Simulation summary

formula	symmetry	theory	result
C5H6ClN3O	Pnma	r2SCAN	r2SCAN E_g w/o SOC 4.05 eV
Ba2Sr3Zn2	Cmmm, #65	r2SCAN	average Ba Bader charge 0.74 e; average Sr Bader charge 0.65 e; average Zn Bader charge -1.71 e
C14H13BrF4N2O	P-1, #2	r²SCAN+rVV10	formation energy relative to the convex hull 331 meV/atom; cohesive energy 4.79 eV/atom; theoretical density 1.82 g/cm3
YCuS2	P2/m, #10	r2SCAN	band gap pressure coefficient -35.9 meV/GPa; calculated slope of E_g versus the natural logarithm of volume 2.50 eV; calculated V(∂E_g^dir/∂V) 1.35 eV; hydrostatic bulk modulus 69.8 GPa